Calculated properties

Ti2V3Mn (R-3m) was studied in DFT-HSE06, where its average volume per atom equals 13.9 Å³/atom.
Nb2Si (I4/mcm, #140) was studied in RPA@r2SCAN, where its formation energy equals -0.59 eV/atom.